rhombohedral In2O3(0001), 7.4 Å thin film by PET-OMat-S (machine-learned potential) -> γ_surf 1.0 J/m^2
MnBi (P63/mmc), Sb atom occupying a Bi lattice site (Sb_Bi), 25% Sb-doped by revPBE (remark: doubtful) -> DOS within ~0.4 eV of EF 0.499 states/eV per atom, spin polarization near the Fermi level -2.64 %